Computed values

Q: What does r2SCAN with HSE06 band edges give for a La-on-Ca substitution (La_Ca) in Ca3 Mg1 O4 (space group Cmmm) (Wyckoff position 2a at (0, 0, 0), chemical potentials most favourable to the defect) (remark: further charges may be stable)?
A: The formation energy with Fermi level in mid gap is -0.57 eV.

Q: What does r2SCAN with HSE06 band edges give for a F-site vacancy (V_F) in lithium hexafluorohafnate (Li2HfF6) (space group P-31m) (at the chemical potential limit most favorable to the defect) (remark: further charges may be stable)?
A: The formation energy with Fermi level in mid gap is -0.68 eV.